Formula	Space group	System	Functional	Remark	Result
amorphous mixed oxide of indium, gallium and zinc in the atomic proportions 2:1:3	-	Zn atom (with a share of the trapped electrons; neighbours O at 1.92, 2.03 and 2.11 Å; nearest metal In at 2.49 Å; 4.28 Å from the defect) at interstitial H (charge -1; as a hydroxyl; nearest metals In at 2.3 Å, In at 2.5 Å, Zn at 2.5 Å, Zn at 2.6 Å and Zn at 2.7 Å)	r²SCAN	a learned potential made the glass; metals trap two of the electrons, and in HSE06 such forms are almost never as stable as charge +1	gain of s electrons in the atom's sphere (relative to the same atom without the defect) 0.06
(101)-oriented alpha-cristobalite SiO2 with 4.9 Q3 Si-OH surface sites per nm²	-	band of the Si-O stretch of OH bonded to Si (mixed with the motion of the slab's own bonds; 3 modes per cell) at the reacting site after the step O-H* + SiMe3(NMe2) → O-SiMe3* + HNMe2, 1.6 nm² surface cell	rev-vdW-DF2	the product may have lower forms	mean length of the stretching bonds 1.637 Å
H atom transfer from adsorbed CH3CCHCCH3 to the Al-terminated NiAl(100) surface, leaving CH3CCHCCH2*	-	-	r2SCAN+rVV10//rev-vdW-DF2	not checked against measurements	reaction energy (each species adsorbed separately) 0.18 eV
amorphous In-Ga-O with In:Ga = 1:2	-	O atom (neighbours Ga at 1.96 Å (which has 5 O), Ga at 1.98 Å (5 O), In at 2.23 Å (5 O), In at 2.29 Å (5 O); 3.21 Å from the defect) at interstitial H (charge -1; as H on metal; nearest metals Ga at 1.8 Å, In at 2.1 Å, In at 2.4 Å, In at 3.3 Å and Ga at 3.5 Å)	HSE06 on r2SCAN geometries	such values missed their lab check; a learned potential made the glass; usually not the lowest form at this charge; includes a lasting rearrangement of the glass	quadrupole coupling C_Q of ¹⁷O -2.08 MHz; field-gradient asymmetry η 0.25
amorphous In-Zn-O with In:Zn = 1:3	-	Zn atom (bonded to 4 O; 3.51 Å from the defect) at an O vacancy holding two H (charge 0; as two H on metals; the missing O was bonded to 3 In and 1 Zn; nearest metals In at 1.7 Å, Zn at 2.3 Å, In at 2.4 Å, In at 2.7 Å and In at 3.6 Å)	HSE06 on r2SCAN geometries	such values missed their lab check; a learned potential made the glass	quadrupole coupling C_Q of ⁶⁷Zn -12.8 MHz
monoclinic hafnium oxide	-	Mg incorporated on the Hf sublattice paired with interstitial Cu (Mg_Hf–Cu_i), charge 0, spin 1/2, about C1 symmetry, nucleus: O with 1 Cu at 1.91 Å, 2 Hf at 2.07 to 2.16 Å and 1 Mg at 2.14 Å, 1.91 Å from the atom with the most spin	HSE06	-	principal ¹⁷O hyperfine value (smallest in size) -28.8 MHz; principal ¹⁷O hyperfine value (middle in size) -29.2 MHz; principal ¹⁷O hyperfine value (largest in size) -73.6 MHz; core-polarization part of the isotropic ¹⁷O hyperfine coupling 11.5 MHz
amorphous Ga-Zn-O with Ga:Zn = 1:1	-	Zn atom (bonded to 4 O; 1.84 Å from the defect) at an O vacancy (charge +2; the missing O was bonded to 4 Zn; nearest metals Zn at 1.8 Å, Zn at 2.1 Å, Zn at 2.4 Å, Zn at 2.5 Å and Ga at 3.0 Å)	r²SCAN	such values missed their lab check; a learned potential made the glass	quadrupole coupling C_Q of ⁶⁷Zn 23.8 MHz; field-gradient asymmetry η 0.57
Al3 Ga1 P4	P-43m, No. 215	Re incorporated on the Al sublattice (Re_Al), alloy with an ordered atomic arrangement	HSE06	-	zero phonon line (electron capture at charge +1) 1.44 eV; relaxation energy (electron capture at charge +1) 0.11 eV; emission peak if radiative (electron capture at charge +1) 1.33 eV; emission width at 300 K (electron capture at charge +1) 0.18 eV
amorphous SiBCN with 8 at.% H (Si28B24N54C8H10 model)	-	reaction Si-C + CH3OH → Si-OCH3 + H-C of one molecule with one Si-C bond, at one Si–C bond (1.82 Å) chosen for its low-lying transition state, where the attacked Si has 3 N and 1 C neighbors and the leaving C has 1 B and 2 Si, at 106° and 133° to the bond	r2SCAN+rVV10	barely checked against measurements; the glass is a bond-switching model; other bonds change too; this glass's gap and easiest reactions may be those of defects; probably about 0.2 eV too low, to judge by coupled cluster on molecules; the attacked bond doesn't fully break; counted from a lower form of the glass	transition-state energy (relative to the free gas and the empty glass) -0.08 eV
an antiparallel bilayer of MgCl2 on SnS2 in AbC BaC stacking	-	sites lettered from the bottom, anions in capitals, strained to a common lattice	HSE06 on r2SCAN+rVV10 geometries	not checked against measurements	valence band maximum relative to the vacuum above (at 0.28 of the way from Γ to M) -7.302 eV; share of the valence band maximum on layer 1 from the bottom 100 %; share of the valence band maximum on layer 2 from the bottom 0.00 %; conduction band minimum relative to the vacuum above (at M) -4.855 eV; share of the conduction band minimum on layer 1 from the bottom 100 %; share of the conduction band minimum on layer 2 from the bottom 0.00 %
the reaction Si2H6* → SiH3SiH2* + H* on Si-terminated CoSi2(111) precovered with 2.7 (Cp) per nm²	-	1.49 nm² cell	RPBE//rev-vdW-DF2	not checked against measurements; the layer rearranges into a higher form than its reference, and a lower one may exist; the search may have missed a lower arrangement of the layer	reaction energy (each species adsorbed separately) -0.40 eV
monoclinic P21/c ZrO2 with 3.12% cation-site Be doping and 1.56% of O sites vacant for charge compensation	-	in-plane lattice fixed to the polar phase's (001) plane at -2% biaxial strain, most stable orientation of this phase, one Zr31BeO63 special quasirandom structure	r²SCAN	not checked against measurements	energy relative to the polar Pca21 film -57.8 meV per formula unit